* CuAl2 in I4/mcm, Ar dopant on an Al site: RPBE + defect scattering theory (remark: not checked against measurements) isotropic average of the dilute-limit defect resistivity per at.% 11.6 μΩ cm per at.%
* TiSi2 in Fddd, 0.2 at% Ti above stoichiometry, a = short axis, b = intermediate axis, c = long axis: PBEsol + dilute-defect thermodynamics (remark: the same calculation in r2SCAN missed its lab check on diffusion in compounds; a lower path may exist) effective E_a of diffusion by the divacancy mechanism at 300 °C, a direction, sum of formation and migration energies 7.03 eV
* SiH3(NMe2) adsorbed on hydroxylated bixbyite In2O3(111), with 3.4 bridging OH per nm², coverage 0.56 per nm², reacted: split into SiC2H8N (on O) and H (on O), 1 Si-H bond opened: r²SCAN+rVV10 (remark: not checked against measurements; electrons probably enter the slab's conduction band, so it's sensitive to the cell and method; other products may be lower) reactive chemisorption energy, gas-phase reference (negative = exothermic) -1.51 eV
* YAl3N4 in Cm, H dopant on a N site, ordered alloy, 2a site coordinated by 2 Al and 2 Y at an average distance of 1.99 Å: DD-RSH-CAM maximum stable charge state 2 e, lower end of the stable charge-state range 0.00 e